RuCoCu2Al6 in P3m1, neutral H in an interstitial position, 30-atom supercell by r²SCAN => largest shift of a host atom 0.135 Å